Compound & Symmetry & Functional & E_f [eV/atom] \\
\hline
LaPt3B & P4mm & r2SCAN+rVV10 & -0.97 \\